First-principles data

Calculations on monoclinic strontium calcium tin oxide Sr3CaSn2O8 in Pm with MACE-MPA-0 (machine-learned potential) yield an isotropic shear modulus μ (Hill approximation) of 51.03 GPa, an E_Hill of 131.5 GPa, a highest phonon frequency at q = 0 for the cell used in the calculation of 556.0 1/cm, a mixing enthalpy with respect to Pbam Ca2SnO4 and Pbam Sr2SnO4 of 6.279 meV/atom, a Poisson's ratio (Hill) of 0.289 and a polycrystalline longitudinal sound velocity of 5.680 km s⁻¹.
With CHGNet 0.3.0 (machine-learned potential), we obtain for rhombohedral yttrium indium gallium nitride Y2In2GaN5 in R-3m (-0.75% biaxial strain in the (10-10) plane) a strain energy per atom of 0.123 meV/atom and an average of the two in-plane principal stresses (tension taken as positive) of -0.741 GPa.
With r2SCAN, we obtain for B5N4As in I-4 a harmonic average of the effective mass of holes over crystal directions of 0.570 m_0, an isotropic shear modulus μ (Hill approximation) of 277.6 GPa, an E_Hill of 633.1 GPa, a second-order elastic constant C11 of 635.0 GPa and a second-order elastic constant C12 of 96.82 GPa.
Calculations on YLuSi2O7 in C2 with r2SCAN yield a calculated energy band gap of 5.38 eV.
Calculations on tetragonal Sr2PtAu intermetallic in P4/mmm with HISS yield a lowest optical phonon frequency at Γ (imaginary shown as negative) of 54.61 1/cm.
Calculations on cubic TaRuBi intermetallic in F-43m with PBEsol on HSE06 bands+SOC yield an isotropic average of the electron mobility at T = 300 K of 489.1 cm² V⁻¹ s⁻¹ and a p-type carrier mobility at 300 K (orientational average) of 109.2 cm² V⁻¹ s⁻¹.
With PBEsol, we obtain for monoclinic NaKGe2H6 in Pm a harmonic average of the effective mass of holes over crystal directions of 1.447 m_0, an isotropic shear modulus μ (Hill approximation) of 8.02 GPa, an E_Hill of 20.00 GPa, a highest phonon frequency at q = 0 for the cell used in the calculation of 1714 1/cm, a Poisson's ratio (Hill) of 0.247 and a polycrystalline longitudinal sound velocity of 3.126 km s⁻¹.
Calculations on Tl2BaPtO4 in I-4m2 with optB88-vdW yield a near-Fermi-level density of states (DOS, window half-width ≈ 0.2 eV) of 1.256 states/eV per atom.
With PBEsol, we obtain for orthorhombic Ti6Cd2Cu intermetallic in Fmmm (+2.25% uniaxial strain along [010], other dimensions held) a lowest optical phonon frequency at Γ (imaginary shown as negative) of 82.32 1/cm.
Calculations on orthorhombic dicobalt carbide in Pnnm with WC yield a lowest optical phonon frequency at Γ (imaginary shown as negative) of 156.0 1/cm.
With PBEsol, we obtain for RbLi2As in Fm-3m a volume of 21.1 Å3/atom.
With r2SCAN, we obtain for orthorhombic Ca2NaKI2Br4 in Amm2 a calculated lowest direct bandgap of 4.163 eV.
Calculations on cubic CaGa3 intermetallic in Pm-3m with PBEsol+D3(BJ) yield a near-Fermi-level density of states (DOS, window half-width ≈ 0.2 eV) of 0.339 states/eV per atom and an average Fermi velocity of 9.988 10⁵ m/s.
Calculations on trigonal Cd4Zn2SeTe5 in P3m1 (-1.5% biaxial strain in the (0001) plane) with HSE06 (remark: without LO-TO splitting) yield a highest optical phonon frequency at Γ of 217 1/cm.
With SevenNet-0 (machine-learned potential), we obtain for triclinic Bi2Sb4O8S in P-1 an enthalpy of formation of -1.21 eV/atom.
With LDA, we obtain for Ti2W5 in R-3m a volume of 15.2 Å3/atom.
Calculations on trigonal Pt2Se3Te in P3m1 with LDA (VWN) yield a near-Fermi-level density of states (DOS, window half-width ≈ 0.2 eV) of 0.312 states/eV per atom.
Calculations on orthorhombic Sr2OI2 in Ibam (+2% biaxial strain in the (100) plane, other dimensions held) with r2SCAN+D4 yield a strain energy per atom of 5.771 meV/atom and an average of the two in-plane principal stresses (tension taken as positive) of 1.388 GPa.
With HSEsol, we obtain for cubic hafnium copper selenide HfCu3Se4 in P-43m a volume of 22.6 Å3/atom.
Calculations on Zr2SnPtS8 in P3m1 with TM yield a calculated lowest direct bandgap of 1.293 eV.
With r2SCAN, we obtain for triclinic Al4GaPN4 in P1 an electron effective mass m* of 0.38 m_0.
Calculations on Ta2NbPd in P4/mmm with PET-OMat-S (machine-learned potential) (remark: without LO-TO splitting) yield a highest optical phonon frequency at Γ of 212 1/cm.
With PET-OMat-S (machine-learned potential), we obtain for tetragonal iron tin silicide Fe6SnSi in P4/mmm an isotropic shear modulus μ (Hill approximation) of 60.33 GPa, an E_Hill of 159.3 GPa, a second-order elastic constant C11 of 266.7 GPa, a second-order elastic constant C12 of 51.40 GPa, a second-order elastic constant C13 of 135.3 GPa and a second-order elastic constant C33 of 158.4 GPa.
With PBEsol, we obtain for tetragonal silver indium telluride AgIn5Te8 in P-42m (remark: without LO-TO splitting) a highest optical phonon frequency at Γ of 185 1/cm.
With HSE06, we obtain for CaAgAuIn in F-43m (remark: doubtful: the cells may differ in a second way, such as a distortion that only some of them made, so their differences needn't come from the stated change) a highest phonon frequency at q = 0 for the cell used in the calculation of 201.4 1/cm.
In the lab, unstrained NbS2 (2H, P63/mmc) shows a band gap of 0 eV (a metal, no gap). With HISS, we obtain for 2H-niobium disulfide (+3% uniaxial strain along [11-20], other dimensions held) a calculated energy band gap of 0.00 eV.
Calculations on hexagonal thorium thallium indium fluoride ThTlInF6 in P-6 with r2SCAN yield a volume of 17.4 Å3/atom.
With TM, we obtain for hexagonal strontium platinum silicide SrPt3Si2 in P6/mmm an enthalpy of formation of -0.84 eV/atom.
Calculations on tetragonal scandium sulfide Sc3S4 in I4/mmm (-0.8% biaxial strain in the (100) plane) with r2SCAN+D3(BJ) yield a near-Fermi-level density of states (DOS, window half-width ≈ 0.2 eV) of 0.262 states/eV per atom, a strain energy per atom of 1.837 meV/atom and an average of the two in-plane principal stresses (tension taken as positive) of -1.974 GPa.
Calculations on A15 iron (+2.4% biaxial strain in the (001) plane) with r2SCAN (remark: without LO-TO splitting) yield a highest optical phonon frequency at Γ of 392 1/cm.
With PBEsol, we obtain for trigonal V4CP2N in P-3m1 a B_0 of 246 GPa.
Calculations on tetragonal Y4CS3 in I4/mmm with N12 yield an enthalpy of formation of -1.53 eV/atom.